DFT results

## intermetallic VZnAlGa [Pmm2, orthorhombic], 4/4 superlattice
r2SCAN results
mean distance from Al to its 12 nearest neighbours: 2.721 Å

## ordered Pd2AgAl0.5Ga0.5 [Pmmm, orthorhombic], 2/2 superlattice
r2SCAN results
mean distance from Al to its 12 nearest neighbours: 2.689 Å